First-principles data

According to r2SCAN meta-GGA, the (01-12) surface plane of ZrTaN3 (R3c, No. 161) has a γ_surf of 1.67 J/m². At the r2SCAN meta-GGA level, LuAl3O6 (Iba2, No. 45) shows a magnetic moment per atom of 0.00 μ_B/atom. At the r2SCAN meta-GGA level, Ag3Ge2 (Pmma) shows a mass density of 7.92 g/cm^3, an energy above the convex hull of competing phases of 43 meV per atom, an E_coh per atom of 3.23 eV/atom and a DOS(EF) of 0.21 per eV per atom. At the r2SCAN meta-GGA level, MgMnNi2 (Fm-3m, No. 225) shows a mass density of 6.36 g/cm^3, an energy above the convex hull of competing phases of 17 meV per atom, an E_coh per atom of 3.77 eV/atom and a DOS(EF) of 0.20 per eV per atom. According to r2SCAN meta-GGA, Mn2Fe2Ir2AlB2 (Cmmm, No. 65) has a mass density of 10.78 g/cm^3, an energy above the convex hull of competing phases of 65 meV per atom, an E_coh per atom of 5.57 eV/atom and a DOS(EF) of 0.29 per eV per atom. At the r2SCAN meta-GGA level, the (130) surface plane of Cs2SiAs2 (Ibam, No. 72) shows a γ_surf of 0.15 J/m². According to r2SCAN+rVV10, the (10-10) surface plane of NaCdBi (P63mc, No. 186) has a workfunction of 2.82 eV. At the r2SCAN meta-GGA level, Zr5Ge3 (P63/mcm, No. 193) shows an atomic volume of 19.9 Å³/atom. At the r2SCAN+U level, the (0001) surface plane of MnTcO3 (R3c, No. 161) (remark: may be polar) shows a γ_surf of 1.64 J/m². According to r2SCAN meta-GGA, ZrTa2Ge3 (P21/c, No. 14) has an atomic volume of 17.6 Å³/atom. At the r2SCAN meta-GGA level, MoMnP (Pnma, No. 62) shows a shear modulus μ of 107 GPa and an elastic modulus of 273 GPa. At the r2SCAN meta-GGA level, NdCo3Ga2 (Cmmm, No. 65) (remark: 4f levels left out) shows a calculated bandgap energy of 0.00 eV. At the r2SCAN+rVV10 level, ScIrSbTe5 (C2/m) shows an atomic volume of 28.5 Å³/atom. At the r2SCAN+DMFT at 600 K with a fixed double counting level, Nb3Fe2Pd (Fd-3m) (double counting: fixed, bands: r2scan, kelvin: 600) shows a minimum of the magnetic-ion character at the VBM and at the CBM (DMFT, 0 if gapless or if the gap is set by a wide band) of 0.00 %. According to r2SCAN meta-GGA, ordered Sn0.7Ge0.3 (C2/m, No. 12) has a mass density of 5.55 g/cm^3, an energy above the convex hull of competing phases of 34 meV per atom, an E_coh per atom of 3.41 eV/atom and a DOS(EF) of 0.02 per eV per atom. At the GW (G0W0@r2SCAN) level, Rb6PbMgSc4S12 (P-1) (start: r²SCAN) shows a calculated bandgap energy of 1.85 eV. According to r2SCAN meta-GGA, HfNbC (Pmn21, No. 31) has a bulk modulus K of 208 GPa. According to r2SCAN+rVV10, Ag2CrV3S8 (R3m, No. 160) has a maximum on-site magnetic moment of 2.78 μ_B, a net magnetization of 0.32 T, a spin polarization ratio at the Fermi energy (absolute value) of 91 % and a FM stabilisation energy against the most favourable competing order of 29.2 meV per magnetic atom. At the r2SCAN meta-GGA level, KLaNiN2 (Pnma, No. 62) shows a calculated bandgap energy of 1.03 eV. According to HSE06 hybrid DFT, MgHg2CoTe4 (I-42m, No. 121) has a calculated smallest valence-to-conduction band separation at the same k-point of 1.62 eV. According to r2SCAN+rVV10, W3S7 (Pmmn) has a mass density of 6.01 g/cm^3, an energy above the convex hull of competing phases of 218 meV per atom, an E_coh per atom of 5.28 eV/atom and a DOS(EF) of 0.24 per eV per atom. According to r2SCAN+rVV10, Rb5K4Pt2C4I5 (C2/m, No. 12) has a magnetic moment per atom of 0.00 μ_B/atom. According to r2SCAN meta-GGA, In2AlO4 (R-3m, No. 166) has a mass density of 6.27 g/cm^3, an energy above the convex hull of competing phases of 51 meV per atom, an E_coh per atom of 5.06 eV/atom and a DOS(EF) of 0.02 per eV per atom. At the r2SCAN meta-GGA level, CaAl5P3 (P21/m, No. 11) shows an atomic volume of 20.8 Å³/atom.